Q: What does TASK give for an As vacancy near the interface of HfO2 on Ga-terminated GaAs(001) (1.8 Å into the GaAs from interface 1, the upper cation-terminated (001) face of GaAs against HfO2, at a site bonded to 4 Ga) (remark: one site in one model; the defect moves or rebonds away from this site; not converged with the cell's size; the same calculation in HSE06 missed its lab check)?
A: The transition level above valence band of GaAs (-1/-3) is 0.85 eV.